crystal	case	theory	remark	V 2p3/2 BE relative to that of V coordinated to O and 3 Cl in VOCl3 vapor [eV]
α-cristobalite SiO2(101) with 4.9 single silanols per nm²	V atom (in Cl2H2O2V; bonded to 2 O and 2 Cl, and to O of the surface) of the adsorbed product of the step O-VOCl2* + H2O → O-VCl2(OH)2* (earlier: VOCl3 binds at O-H and loses Cl as HCl), coverage 0.61 per nm²	HSE06 ΔSCF on r2SCAN+rVV10 geometries	not checked against measurements; the product may have lower forms; less sure, as electrons probably drifted into a level that the hole pulls down; less sure for a transition metal in a compound	-0.21